Calculated properties

compound  theory  remark  0 K thermochemical limit for the reaction [eV]
gas-phase dissociative ionization e⁻ + Si(CH2tBu)F3 → Si(CH2tBu)F2 + F⁺ + 2 e⁻  B2GP-PLYP-D3(BJ)//ωB97X-D3(BJ)  not checked against measurements  24.33
the gas-phase dissociative electron attachment e⁻ + GeH(NH2) → GeH⁻ + NH2  ωB97M-V//ωB97X-D3(BJ)  not checked against measurements  2.68